DFT results

Formula & Space group & Method & Result \\
\hline
KLaP2S6 & Pc & r²SCAN & net spin moment 0.00 μB/atom \\
K$_3$NCl$_6$ & P3 & r²SCAN & mass density 1.49 g/cm3; ΔE vs. competing phases 68 meV/atom; energy of cohesion 2.84 eV/atom \\
copper titanium oxide (Cu$_3$TiO$_4$) & P$\bar{1}$ & r²SCAN & maximum magnetic moment on an individual atom 0.62 Bohr magnetons; saturation magnetization 0.00 T; lowest energy among non-FM spin configurations, referenced to FM -9 meV per magnetic atom \\
sodium yttrium iron oxide (NaY$_2$FeO$_4$) & P$\bar{3}$m1 & r2SCANh & E$_g$ (r2SCANh) 1.12 eV; E$_g$,dir − E$_g$ (r2SCANh) 0.00 eV \\